Computed values

Compound	System	Theory	Remark	Shortest interfacial P-Au bond, adsorbate P to substrate Au [Å]	Largest change in d(P–H) from the free to the adsorbed molecule [Å]
PH3 adsorbed on bare Au(111)	coverage 0.86 per nm², intact	r²SCAN+rVV10	the real surface's reconstruction is left out	2.35	-0.011